Simulation summary

substitutional Ga on the As site near the interface of Al2O3 on cation-terminated In0.5Ga0.5As(001), 7.9 Å into the In0.5Ga0.5As from interface 2, the lower cation-terminated (001) face of In0.5Ga0.5As against Al2O3, at a site bonded to 2 Ga + 2 In by HSE06 (remark: one site in one model; one charge is only metastable; this method missed its lab check) → vertical level above valence band of In0.5Ga0.5As (charge +1 to 0) 0.18 eV, relaxation energy after the vertical transition (charge +1 to 0) 0.23 eV, mass-weighted displacement ΔQ between the charge states (+1/0) 5.3 amu^½ Å